Calculated properties

compound & symmetry & system & method & remark & result \\
\hline
BGa2P4Sc & Pm, monoclinic & external pressure of 4 GPa & DFT-LDA & - & hole effective mass mh* harmonically averaged over directions 0.627 m_0 \\
WHfS4 & P-6m2 & - & rev-vdW-DF2 & - & near-Fermi-level density of states (DOS, window half-width ≈ 0.2 eV) 0.222 states/eV per atom \\
Ag2O4SnZn & P-3m1, trigonal & - & MACE-MPA-0 (machine-learned potential) & - & polycrystalline shear modulus in the Voigt-Reuss-Hill approximation 18.40 GPa; E_Hill 51.88 GPa; elastic constant C11 130.2 GPa; elastic constant C12 61.52 GPa; elastic constant C13 75.23 GPa; elastic constant C33 204.4 GPa \\
InScN2 & P3m1 & - & PET-MAD-S 1.6 (machine-learned potential) & - & formation energy per atom -1.02 eV per atom \\
C3Si2 & I-4m2, tetragonal & +2.4% [001] uniaxial strain, lateral dimensions fixed & DFT (PBEsol) & - & electron effective mass 0.37 m_0 \\
AgAu2 & Immm & - & DFT-LDA & without LO-TO splitting & ω_max(Γ) 159 cm^-1 \\
HfO8TiZr2 & P-1, triclinic & +1.5% (001) biaxial strain & hybrid DFT (HSE06) & - & calculated lowest direct bandgap 3.994 eV \\
HfSi4Zr3 & Pmm2, orthorhombic & - & PET-OMAD-S (machine-learned potential) & without LO-TO splitting & ω_max(Γ) 362 cm^-1 \\
CaO7Zn6 & Imm2, orthorhombic & - & DFT (PBE) & - & electron effective mass 0.20 m_0 \\
HfS2 (hafnium(IV) sulfide) & - & ultrathin sheet, ε_biax = +1.5% in plane & DFT (r2SCAN) & - & lowest optical phonon frequency at Γ (imaginary shown as negative) 151.6 cm^-1 \\
Ga5Hg & P-6m2, hexagonal & - & DFT (r2SCAN) & - & cell length a 2.967 angstrom; c lattice constant 15.39 angstrom; mass per unit volume 7.774 g cm⁻³; average nearest-neighbour interatomic distance 2.942 angstrom \\
CGe5Si5Sn & Pm, monoclinic & uniaxial strain ∥ [100]: -1% & DFT (r2SCAN) & - & near-Fermi-level density of states (DOS, window half-width ≈ 0.4 eV) 0.088 states/eV per atom; energy relative to the unstrained structure 0.850 meV atom⁻¹; uniaxial stress (tension positive) -1.314 GPa \\